DFT results

* (100)-oriented LaNiCuAl2 surface (P4/nmm), 4.2 Å thin film: DFT (PBEsol) surface energy per unit area 1.33 J m-2
* (010)-oriented TiIrZn2 surface (P21/m), 8.5 Å thin film: DFT-LDA vacuum work function 4.81 eV